PET-OMat-S (machine-learned potential) gives Ti₂Ge (space group I4/mcm) a shear modulus (Hill average) of 84.11 GPa, a Young's modulus (Hill average) of 207.2 GPa, an elastic constant C11 of 218.4 GPa, an elastic constant C12 of 82.99 GPa, an elastic constant C13 of 77.85 GPa and an elastic constant C33 of 244.8 GPa.

PET-MAD-S 1.6 (machine-learned potential) gives K2SiAs2 (space group Ibam) a shear modulus (Hill average) of 12.77 GPa, a Young's modulus (Hill average) of 32.43 GPa, a Poisson's ratio (Hill average) of 0.270, a longitudinal speed of sound in a polycrystal of 3.759 km/s, a transverse speed of sound in a polycrystal of 2.111 km/s and an elastic Debye temperature of 225.9 K.

DFT-r2SCAN gives Ag₆O₂ClBr (space group Cmmm) (remark: doubtful) a shear modulus (Hill average) of 4.80 GPa, a Young's modulus (Hill average) of 14.09 GPa, a Poisson's ratio (Hill average) of 0.469, a longitudinal speed of sound in a polycrystal of 3.346 km/s, a transverse speed of sound in a polycrystal of 0.814 km/s and an elastic Debye temperature of 105.2 K.

CHGNet 0.3.0 (machine-learned potential) gives V₂Ti₂O₇ (space group Fd3̄m) a shear modulus (Hill average) of 53.59 GPa, a Young's modulus (Hill average) of 147.1 GPa, an elastic constant C11 of 335.9 GPa, an elastic constant C12 of 121.1 GPa, an elastic constant C44 of 32.29 GPa and a Poisson's ratio (Hill average) of 0.373.

MACE-MPA-0 (machine-learned potential) predicts that Sr3Li2Zn2Sb4 (space group P-3m1) has a shear modulus (Hill average) of 23.42 GPa, a Young's modulus (Hill average) of 58.62 GPa, an elastic constant C11 of 81.07 GPa, an elastic constant C12 of 23.27 GPa, an elastic constant C13 of 24.30 GPa and an elastic constant C33 of 54.07 GPa.

SevenNet-0 (machine-learned potential) predicts that FeCo₂Pt₅Ni₂ (space group P2/m) has a shear modulus (Hill average) of 70.18 GPa, a Young's modulus (Hill average) of 190.5 GPa, a Poisson's ratio (Hill average) of 0.357, a longitudinal speed of sound in a polycrystal of 4.490 km/s, a transverse speed of sound in a polycrystal of 2.115 km/s and an elastic Debye temperature of 298.3 K.

PET-OMat-S (machine-learned potential) predicts that K₂CdGeSe₃S (space group P2) has a shear modulus (Hill average) of 10.09 GPa, a Young's modulus (Hill average) of 25.93 GPa, a highest zone-centre vibration of the computed cell of 346.2 cm⁻¹, an energy relative to the Cm order of 0.725 meV/atom, a Poisson's ratio (Hill average) of 0.285 and a longitudinal speed of sound in a polycrystal of 2.933 km/s.

SevenNet-l3i5 (machine-learned potential) predicts that Ca₂TeF₂ (space group P3̄m1) has a shear modulus (Hill average) of 20.53 GPa, a Young's modulus (Hill average) of 53.77 GPa, an elastic constant C11 of 63.16 GPa, an elastic constant C12 of 30.72 GPa, an elastic constant C13 of 38.24 GPa and an elastic constant C33 of 94.62 GPa.

DFT-PBEsol predicts that CsK₅P₂ (space group P3m1) has a shear modulus (Hill average) of 5.85 GPa, a Young's modulus (Hill average) of 15.54 GPa, an elastic constant C11 of 23.80 GPa, an elastic constant C12 of 14.84 GPa and an elastic constant C13 of 6.89 GPa.

SevenNet-0 (machine-learned potential) predicts that GdRu₂GeSi (space group I4mm) has a shear modulus (Hill average) of 42.43 GPa, a Young's modulus (Hill average) of 114.8 GPa, an elastic constant C11 of 203.2 GPa, an elastic constant C12 of 102.0 GPa, an elastic constant C13 of 94.23 GPa and an elastic constant C33 of 187.1 GPa.

DFT-PBEsol gives Cd2HfZrN4 (space group P2/m) a shear modulus (Hill average) of 64.75 GPa, a Young's modulus (Hill average) of 174.4 GPa, a Poisson's ratio (Hill average) of 0.347, a longitudinal speed of sound in a polycrystal of 5.509 km/s and a transverse speed of sound in a polycrystal of 2.666 km/s.

PET-OMat-S (machine-learned potential) gives rock-salt CsH (space group Fm-3m) a shear modulus (Hill average) of 6.91 GPa, a Young's modulus (Hill average) of 16.66 GPa, an elastic constant C11 of 21.33 GPa, an elastic constant C12 of 3.51 GPa, an elastic constant C44 of 5.82 GPa and a Poisson's ratio (Hill average) of 0.206.

rev-vdW-DF2 gives Ir₇Sn (space group Fm3̄m) a shear modulus (Hill average) of 173.4 GPa, a Young's modulus (Hill average) of 439.0 GPa, an elastic constant C11 of 496.4 GPa, an elastic constant C12 of 220.3 GPa, a Poisson's ratio (Hill average) of 0.266 and a longitudinal speed of sound in a polycrystal of 5.176 km/s.

PET-OMat-S (machine-learned potential) predicts that MgZnPbVO₆ (space group R3) has a shear modulus (Hill average) of 44.75 GPa, a Young's modulus (Hill average) of 114.9 GPa, an elastic constant C11 of 172.7 GPa, an elastic constant C12 of 59.13 GPa, an elastic constant C13 of 46.47 GPa and an elastic constant C33 of 152.3 GPa.

DFT-PBEsol gives Ru₇Co (space group Fm3̄m) (remark: doubtful) a shear modulus (Hill average) of 205.4 GPa, a Young's modulus (Hill average) of 511.2 GPa, an elastic constant C44 of 256.5 GPa, a Poisson's ratio (Hill average) of 0.244, a longitudinal speed of sound in a polycrystal of 7.045 km/s and a transverse speed of sound in a polycrystal of 4.097 km/s.

DFT-r2SCAN predicts that SrNi₂O₆ (space group P3̄1m) has a shear modulus (Hill average) of 38.26 GPa, a Young's modulus (Hill average) of 103.2 GPa, an elastic constant C11 of 188.4 GPa, an elastic constant C12 of 108.0 GPa, an elastic constant C13 of 77.82 GPa and an elastic constant C33 of 141.3 GPa.

DFT-r2SCAN gives AuBi₃O₆ (space group P2/m) a shear modulus (Hill average) of 30.83 GPa, a Young's modulus (Hill average) of 83.06 GPa, a Poisson's ratio (Hill average) of 0.347, a longitudinal speed of sound in a polycrystal of 3.652 km/s and a transverse speed of sound in a polycrystal of 1.768 km/s.

PET-OMat-S+D3(BJ) (machine-learned potential) predicts that Ba2Li4Sn2SeS5Te2 (space group Cm) has a shear modulus (Hill average) of 16.16 GPa, a Young's modulus (Hill average) of 41.76 GPa, a Poisson's ratio (Hill average) of 0.292, a longitudinal speed of sound in a polycrystal of 3.634 km/s, a transverse speed of sound in a polycrystal of 1.970 km/s and an elastic Debye temperature of 221.6 K.

PET-MAD-S 1.6 (machine-learned potential) gives SrMgSb (space group I4/mmm) a shear modulus (Hill average) of 25.96 GPa, a Young's modulus (Hill average) of 63.31 GPa, an elastic constant C11 of 65.76 GPa, an elastic constant C12 of 34.78 GPa, an elastic constant C13 of 14.74 GPa and an elastic constant C33 of 78.84 GPa.

PET-OMat-S (machine-learned potential) gives RuRhNi₃Al₅ (space group P4mm) a shear modulus (Hill average) of 86.88 GPa, a Young's modulus (Hill average) of 222.8 GPa, an elastic constant C11 of 247.1 GPa, an elastic constant C12 of 127.4 GPa, an elastic constant C13 of 132.6 GPa and an elastic constant C33 of 253.6 GPa.

PET-OMat-S (machine-learned potential) predicts that Ag₇Au₂ (space group I4/mmm) has a shear modulus (Hill average) of 21.83 GPa, a Young's modulus (Hill average) of 60.89 GPa, an elastic constant C11 of 130.6 GPa, an elastic constant C12 of 67.21 GPa, an elastic constant C13 of 89.54 GPa and an elastic constant C33 of 113.4 GPa.

SevenNet-l3i5 (machine-learned potential) gives SrCF (space group C2/m) a shear modulus (Hill average) of 20.51 GPa, a Young's modulus (Hill average) of 53.50 GPa, a Poisson's ratio (Hill average) of 0.304, a longitudinal speed of sound in a polycrystal of 4.528 km/s, a transverse speed of sound in a polycrystal of 2.401 km/s and an elastic Debye temperature of 302.3 K.

DFT-r2SCAN gives RbGaBr₆ (space group P1) a shear modulus (Hill average) of 2.57 GPa, a Young's modulus (Hill average) of 6.81 GPa, a Poisson's ratio (Hill average) of 0.324, a longitudinal speed of sound in a polycrystal of 1.713 km/s and a transverse speed of sound in a polycrystal of 0.874 km/s.

PET-OMat-S (machine-learned potential) predicts that Sr₂PtZn (space group P2₁/m) has a shear modulus (Hill average) of 16.59 GPa, a Young's modulus (Hill average) of 42.42 GPa, a Poisson's ratio (Hill average) of 0.278, a longitudinal speed of sound in a polycrystal of 2.951 km/s, a transverse speed of sound in a polycrystal of 1.636 km/s and an elastic Debye temperature of 176.2 K.